{"formula": "monoclinic K2Tl3AgBr6", "sg": "C2/m", "xc": "r2SCAN+rVV10 shifted to the HSE06 gap", "direct absorption edge (α = 1 μm⁻¹) [eV]": 3.93, "theoretical optical absorption onset relative to Eg [eV]": 0.45, "direct absorption edge (α = 10 μm⁻¹) [eV]": 4.18, "direct-transition absorption coefficient α(589 nm) [per μm]": 0.00, "ideal solar conversion efficiency of a 0.5 micron thick PV cell without phonon-assisted absorption [%]": 0.2}
{"formula": "orthorhombic GaVO3", "sg": "Cmcm", "xc": "HSE06", "theoretical energy band gap [eV]": 3.5}
{"formula": "monoclinic Lu2CuB4O10", "sg": "P21/c", "xc": "r2SCAN", "ΔE_hull [meV per atom]": 0.0, "cohesion energy [eV/atom]": 6.69, "calculated density [g/cm³]": 6.82}
{"formula": "Ac2O2Te", "sg": "I4/mmm", "xc": "r2SCAN", "in-plane electron effective mass m*ab [m0]": 0.34, "electron effective mass along c [m0]": 1.2}
{"formula": "Cs2AuVS4", "sg": "Fddd", "xc": "r2SCAN+rVV10", "heat of formation [eV/atom]": -1.1}
{"formula": "rhombohedral Hf2PtAl3", "sg": "R-3m", "xc": "r2SCAN", "Hf 5d PDOS at EF (states/eV/Hf atom)": 0.69, "Pt 5d PDOS at EF (states/eV/Pt atom)": 0.17, "Al 3p PDOS at EF (states/eV/Al atom)": 0.12}
{"formula": "monoclinic KLaP2Se6", "sg": "P21/c", "xc": "r2SCAN+rVV10", "electron effective mass at 9° from the a axis [m0]": 1.2, "electron effective mass along b [m0]": 3.2, "effective mass of electrons at an angle of 9° to the normal of the ab plane [m0]": 4.4}
{"formula": "TiVCr", "sg": "Amm2", "xc": "r2SCAN", "free-carrier plasma frequency [eV]": 1.92, "√⟨v_F²⟩ [×10⁵ m/s]": 1.25, "ρ0 × λ [×10⁻¹⁶ Ω m²]": 19.1, "minimum plasma energy ħω_p [eV]": 1.54, "plasma frequency along the direction where it is highest [eV]": 2.20, "ρλ product along the best axis [×10⁻¹⁶ Ω m²]": 15.5}